Simulation summary

r²SCAN+rVV10 predicts that SrLu₂S₄ (space group #62) has a net moment of 0.00 μB/atom.
r²SCAN+rVV10 gives Cu₇S (space group #129) an energy of formation of -0.04 eV/atom.
r²SCAN+rVV10 predicts that Sc₄GeTe₃ (space group #65) has an energy of formation of -1.29 eV/atom.
DFT-r2SCAN gives YPt₅Al (space group #123) an energy of formation of -0.93 eV/atom.